Simulation summary

[GGA-PBEsol] CdHg2S2Se (space group Cmc21): bulk modulus = 57 GPa
[r²SCAN] Sn8AgNi (space group C222): bulk modulus = 57 GPa
[GGA-PBEsol] GeSiO4 (space group Cmmm): bulk modulus = 263 GPa
[PET-OMat-S (machine-learned potential)] NbHf2Sb (space group P4/mmm): bulk modulus = 125 GPa